DFT results

Task: estimate the r2SCAN+rVV10 result for orthorhombic SrZrSe₃ [No. 62].
Answer: enthalpy of formation -1.90 eV/atom

Task: estimate the HSE06+SOC result for α-AuSe [C2/m].
Answer: thermoelectric power of the undoped crystal along its lowest-resistivity direction at 300 K -14 μV/K, thermoelectric power of the undoped crystal along its lowest-resistivity direction at 600 K -16 μV/K, thermoelectric power of the undoped crystal along its lowest-resistivity direction at 900 K -17 μV/K, intrinsic thermopower along the second most conductive direction at 300 K -21 μV/K, intrinsic thermopower along the second most conductive direction at 600 K -30 μV/K and intrinsic thermopower along the second most conductive direction at 900 K -35 μV/K